Computed values

Compound, Case, Functional, Remark, Shortest bond from adsorbate Zn to surface Co [Å], Shortest bond from adsorbate C to surface Co [Å], Largest change in Zn-C bond length on adsorption [Å], Largest change in C-H bond length on adsorption [Å]
ZnMe2 adsorbed on bare Co(0001), associative (non-dissociative) adsorption at 1.19 nm⁻², r2SCAN+rVV10, "at best metastable, as a reacted form is lower in r2SCAN+rVV10", 2.51, 2.07, 0.249, 0.025